Simulation summary

Formula & System & Theory & Remark & Result \\
\hline
3C-SiC & interstitial S diffusion, path: the lowest for long-range travel, charge +2 & HSE & not checked against measurements & lowest principal value of the elastic dipole difference, saddle point minus orientation-averaged ground state (positive = expansive) -14.7 eV; middle principal value of the elastic dipole difference between the transition state and the orientational average of the ground state, positive for expansion -6.0 eV; largest principal value of the saddle-point elastic dipole tensor relative to the orientationally averaged ground-state dipole tensor (positive for lattice expansion) 8.2 eV \\
oxygen vacancy (V_O) close to the interface between amorphous ZrO2 and amorphous Al2O3 & within a-ZrO2, 2.0 Å beyond interface 1, first shell of 3 Zr & HSE & one site in one model; a metastable level; the glass itself may hold the carrier; the defect moves or rebonds away from this site; a nearby site is lower; a lower state of another sort isn't counted; not converged with the cell's size; a lower structure may be missing; this method missed its lab check; includes rebonding & energy of the vertical +2 → +1 charge transition level measured from the valence band edge of amorphous ZrO2 5.01 eV; energy of the vertical +1 → +2 charge transition level measured from the valence band edge of amorphous ZrO2 2.50 eV; mass-weighted displacement ΔQ between charge states +2 and +1 15.7 amu^½ Å \\
initially clean hexagonal La2O3(0001) slab in which 5.8 O nm⁻² have each been replaced by 2 Br & removal of one surface atom as LaBr3(g), 1.20 nm^2 surface supercell & RPBE//r2SCAN+rVV10 & not checked against measurements; a rebuilt layer, which a real surface needn't reach; an upper bound & energy cost of removal at the easiest site found, with any ligands abstracted from the surface 3.16 eV \\
(110)-oriented rutile TiO2 with a bare surface & reaction Ti* + 2 Zn(CH3)2(g) → [2 Zn in Ti's place]* + Ti(CH3)4(g) at a top Ti atom (originally bonded to 5 O), 1.15 nm^2 surface supercell & RPBE//r2SCAN+rVV10 & not checked against measurements; sensitive to the slab's thickness & conversion energy ΔE_conv 4.81 eV \\